First-principles data

Within DFT-r2SCAN, Sc2Mg2Ru [I4/mmm] is found to have a Mg quadrupolar coupling constant CQ (absolute value) of 0.308 MHz, a highest NQR transition frequency for Mg of 0.093 MHz, an electric field gradient Vzz at Ru of 6.22 ×10²¹ V/m², an asymmetry parameter η of the Ru EFG tensor of 0.00, a Ru quadrupolar coupling constant CQ (absolute value) of 69.1 MHz and a highest NQR transition frequency for Ru of 20.7 MHz.

Within r²SCAN+U, GaCrWO6 [P4_2nm] is found to have a Cr quadrupolar coupling constant CQ (absolute value) of 2.43 MHz, a highest NQR transition frequency for Cr of 1.30 MHz, an electric field gradient Vzz at W of -11.2 ×10²¹ V/m² and an asymmetry parameter η of the W EFG tensor of 0.70.